Simulation summary

With CHGNet 0.3.0 (machine-learned potential), we obtain for Ru₂Cu₃ in R-3m, rhombohedral (biaxially strained by -1% in the (0001) plane) an energy relative to the unstrained cell of 2.065 meV/atom and a mean in-plane stress, positive in tension of -2.989 GPa. With PBE+D3(BJ), we obtain for Sn3S5Se in P3m1 (-2.25% biaxial strain in the (0001) plane, other dimensions held) an energy relative to the unstrained cell of 12.12 meV/atom and a mean in-plane stress, positive in tension of -3.867 GPa. With DFT-LDA, we obtain for rutile MgF2 in P42/mnm (+1% biaxial strain in the (001) plane, other dimensions held) an energy relative to the unstrained cell of 1.583 meV/atom and a mean in-plane stress, positive in tension of 2.312 GPa. Calculations on demicheleite-(I) (bismuth sulfoiodide) in Pnma, orthorhombic (+3% axial strain along [010] at fixed cross-section) with PET-OMAD-S+D3(BJ) (machine-learned potential) yield an energy relative to the unstrained cell of 4.638 meV/atom and a uniaxial stress, positive in tension of 1.751 GPa. With DFT (PBE), we obtain for tetragonal perovskite barium titanate (biaxially strained by -1% in the (001) plane) an energy relative to the unstrained cell of 1.851 meV/atom and a mean in-plane stress, positive in tension of -2.200 GPa. Calculations on a nanosheet of SnPt₃S₂Se₆ (uniaxially strained by +1.6% along a shortest lattice vector, transverse dimensions unchanged) with GFN1-xTB (tight binding) yield an energy relative to the unstrained cell of 1.710 meV/atom and a uniaxial stress, positive in tension of 0.879 N/m. Calculations on SrCaO₂ in P-6m2, hexagonal (+2% axial strain along [1-100] at fixed cross-section) with rigid-ion Morse (force field) yield an energy relative to the unstrained cell of 2.619 meV/atom and a uniaxial stress, positive in tension of 2.716 GPa. Calculations on Sb₄Se₃Te₃ in Pmn2₁, orthorhombic (biaxially strained by -1% in the (010) plane) with PET-MAD-S 1.6+D3(BJ) (machine-learned potential) yield an energy relative to the unstrained cell of 1.042 meV/atom and a mean in-plane stress, positive in tension of -0.532 GPa. Calculations on erniggliite (Tl₂As₂SnS₆) (biaxially strained by +1.2% in the (0001) plane) with DFT (r2SCAN) yield an energy relative to the unstrained cell of 2.506 meV/atom and a mean in-plane stress, positive in tension of 1.319 GPa. With r2SCAN+rVV10, we obtain for SeS2 in C2 (-2% biaxial strain in the (010) plane) an energy relative to the unstrained cell of 4.285 meV/atom and a mean in-plane stress, positive in tension of -1.365 GPa. With DFT-LDA, we obtain for Ca₂AlTaO₆ in I4/m, tetragonal (uniaxially strained by -2% along [100]) an energy relative to the unstrained cell of 3.835 meV/atom and a uniaxial stress, positive in tension of -5.481 GPa. With PET-OMAD-S (machine-learned potential), we obtain for YCu₄Al₈ in I4/mmm, tetragonal (biaxially strained by +1.5% in the (001) plane) an energy relative to the unstrained cell of 3.732 meV/atom and a mean in-plane stress, positive in tension of 2.605 GPa. Calculations on 8H-zinc sulfide (uniaxially strained by +0.75% along [0001]) with SevenNet-0 (machine-learned potential) yield an energy relative to the unstrained cell of 0.368 meV/atom and a uniaxial stress, positive in tension of 0.780 GPa. With revPBE, we obtain for IrCo₃Si₄ in R3, rhombohedral (sheared by +4.5% between the [0001] and [1-100] axes) an energy relative to the unstrained cell of 7.272 meV/atom and a shear stress of 4.424 GPa. With PBEsol+D3(BJ), we obtain for TlSbO₂ in P4mm, tetragonal (biaxially strained by -2.25% in the (001) plane, cell otherwise fixed) an energy relative to the unstrained cell of 12.37 meV/atom and a mean in-plane stress, positive in tension of -5.381 GPa. Calculations on NbAs in I41md (-2% biaxial strain in the (001) plane) with DFT (PBEsol) yield an energy relative to the unstrained cell of 13.91 meV/atom and a mean in-plane stress, positive in tension of -6.471 GPa.